{"compound": "Ba₄Mo₁₃N₇O₁₄", "space_group": "P4/mmm, tetragonal", "system": "NSP calculation", "method": "r2SCAN meta-GGA", "modulus of elasticity in shear [GPa]": 132, "E [GPa]": 333}
{"compound": "Li2TaNbO4", "space_group": "P-6m2", "method": "r2SCAN meta-GGA", "modulus of elasticity in shear [GPa]": 115, "E [GPa]": 281}